Simulation summary

With GGA-PBE, we obtain for ordered Mg0.5Zn0.5O [P3m1] (ε_biax = +1.6% in the (0001) plane) a V/N of 12.5 Å³ per atom.

With GGA-PBEsol, we obtain for copper(II) sulfide [P42/mmc] (+0.8% strain applied along the [100] axis) (remark: doubtful) a σ (uniaxial, tension positive) of 0.579 GPa.

Calculations on a 2D sheet of ordered W0.75Mo0.25Se2 (at the lattice parameters of W3MoS8) with PW91 yield a conduction band minimum below the vacuum level of 3.66 eV.

Calculations on HfPtSe4 [P2/m] with GGA-PBEsol (remark: doubtful: the gap is so narrow that the bands may be crossed or inverted) yield a computed Eg (direct) of 0.521 eV.